DFT results

| formula | space group | case | method | remark | result |
|---|---|---|---|---|---|
| a-SiO2 with OH coverage of 4.1 nm⁻² | - | surface Si atom (bonded to 3 O, and to O of the adsorbate; 1.7 Å below the adsorbate-free surface's top heavy atom) beside intact adsorbed OH, adsorption density 0.69 nm⁻² | r2SCAN on r2SCAN+rVV10 geometries | one small patch, and a learned potential made the glass; the surface is metastable, as it has a lower form; a bond of the surface opens | Bader charge of Si (ground state) 3.22 e; Bader charge of Si (with the core hole, counting its charge) 3.49 e |
| adsorbate-free Mo (110) facet | - | Si atom (in SiH; bonded to H, and to 4 Mo of the surface) of reacted SiH3 (split into SiH (on Mo) and 2 × H (on Mo)), adsorption density 0.89 nm⁻² | r2SCAN on r2SCAN+rVV10 geometries | other products may be lower | Bader charge of Si (ground state) 0.30 e; Bader charge of Si (with the core hole, counting its charge) -0.41 e; adsorbate's gain of Bader electrons with the core hole (which overstates the charge transfer) 1.37 |
| bare CoSi2(111) slab whose topmost trilayer is Si–Co–Si | - | surface Si atom (bonded to 3 Co and 3 Si, and to B of the adsorbate; level with the adsorbate-free surface's top heavy atom) beside intact adsorbed BH3, adsorption density 0.91 nm⁻² | r2SCAN on r2SCAN+rVV10 geometries | - | Bader charge of Si (ground state) 0.61 e; Bader charge of Si (with the core hole, counting its charge) -0.56 e |
| zinc-blende GaP | F-43m | Si on Ga's site next to Zn on Ga's site, charge 0, atom: Si with 4 P at 2.26 to 2.29 Å, part of the defect | DFT-r2SCAN | - | Bader charge of Si (ground state) 1.94 e |
| a-InGaZnO4 with OH coverage of 6.9 nm⁻² | - | Si atom (in ClH2OSi; bonded to H, O and Cl, and to O of the surface) of the adsorbed product of the step O-SiHCl2* + H2O → O-SiHCl(OH)* + HCl (earlier: SiHCl3 binds at O-H and loses Cl as HCl), adsorption density 0.86 nm⁻² | r2SCAN on r2SCAN+rVV10 geometries | one small patch, and a learned potential made the glass; the surface is metastable, as it has a lower form; the product may have lower forms | Bader charge of Si (ground state) 2.99 e; Bader charge of Si (with the core hole, counting its charge) 2.78 e; adsorbate's gain of Bader electrons with the core hole (which overstates the charge transfer) 0.30 |
| dimerized (100) surface of Si0.5Ge0.5 with (2×1) periodicity and one chlorine atom adsorbed on each dimer atom | - | surface Si atom (bonded to Ge and Si, and to 2 O of the adsorbate; 2.9 Å below the adsorbate-free surface's top heavy atom) beside reacted O3 (split into 2 × O (on Si) and O (on Ge and Si)), adsorption density 0.82 nm⁻² | r2SCAN on r2SCAN+rVV10 geometries | one random arrangement of the alloy; other products may be lower | Bader charge of Si (ground state) 1.84 e; Bader charge of Si (with the core hole, counting its charge) 1.19 e |
| a-HfO2 with OH coverage of 6.7 nm⁻² | - | Si atom (bonded to O and 3 C) of intact adsorbed SiMe3(OH), adsorption density 0.84 nm⁻² | r2SCAN on r2SCAN+rVV10 geometries | one small patch, and a learned potential made the glass | Bader charge of Si (ground state) 2.90 e; Bader charge of Si (with the core hole, counting its charge) 2.17 e; adsorbate's gain of Bader electrons with the core hole (which overstates the charge transfer) 0.11 |
| beta-Si3N4 (0001) (clean surface) | - | surface Si atom (bonded to 3 N, and to N of the adsorbate; 0.3 Å below the adsorbate-free surface's top heavy atom; one of 3 alike) beside intact adsorbed ZrCp(NMe2)3, adsorption density 0.67 nm⁻² | r2SCAN on r2SCAN+rVV10 geometries | the surface is metastable, as it has a lower form; partly dissociated, with a bond stretched by over 18% | Bader charge of Si (ground state) 3.05 e; Bader charge of Si (with the core hole, counting its charge) 2.94 e; range of the initial-state Si 2p3/2 shifts over the like atoms (highest less lowest) 0.09 eV |
| GaAs | - | Te(As)-Si(As) pair, charge 0, atom: Si with 4 Ga at 2.36 to 2.38 Å, part of the defect | DFT-r2SCAN | - | Bader charge of Si (ground state) -0.08 e |
| Ru(0001), with a full layer of H in fcc hollows | - | Si atom (bonded to 4 H, and to 3 Ru of the surface) of intact adsorbed SiH3, coverage 0.99 per nm² | r2SCAN on r2SCAN+rVV10 geometries | a bond of the surface opens | Bader charge of Si (ground state) 2.17 e; Bader charge of Si (with the core hole, counting its charge) 1.03 e; adsorbate's gain of Bader electrons with the core hole (which overstates the charge transfer) 1.02 |
| pristine (001) facet of C54-type TiSi2 | - | Si atom (bonded to H and 3 N) of intact adsorbed SiH(NMe2)3, adsorption density 0.64 nm⁻² | r2SCAN on r2SCAN+rVV10 geometries | the thin slab distorts; the surface is metastable, as it has a lower form | Bader charge of Si (ground state) 2.99 e |
| Si-for-Ni substitution in amorphous Ni50Zr50 | - | arithmetic mean over sites | DFT-r2SCAN | a learned potential made the glass | Bader charge of Si -1.66 e; Bader volume of Si 21.9 Å³; magnetic moment of Si 0 μB; distance from Si to its nearest atom 2.47 Å |
| TaTiN2 | I41/amd | Si diffusing by the vacancy mechanism, ordered alloy, substitutional on the N site, paired with a N vacancy | DFT-r2SCAN | - | Bader charge of Si (in the lowest state) -1.13 e; magnetic moment of Si (in the lowest state) 0 μB; relaxation volume (in the lowest state) 10.8 Å³; shortest Si-Ti distance (in the lowest state) 2.31 Å; shortest Si-Ta distance (in the lowest state) 2.37 Å; shortest Si-N distance (in the lowest state) 2.92 Å |
| bare NiSi(010), in the setting Pnma, whose b is the shortest axis | - | surface Si atom (bonded to 4 Ni and Si, and to Pt of the adsorbate; 0.1 Å below the adsorbate-free surface's top heavy atom) beside reacted Pt(MeCp)Me3 (split into C2H6Pt (on Ni and Si), C6H7 (on Ni and Si) and CH3 (on Si)), coverage 0.89 per nm² | r2SCAN on r2SCAN+rVV10 geometries | the thin slab distorts; the surface is metastable, as it has a lower form; other products may be lower | Bader charge of Si (ground state) 0.71 e; Bader charge of Si (with the core hole, counting its charge) -0.19 e |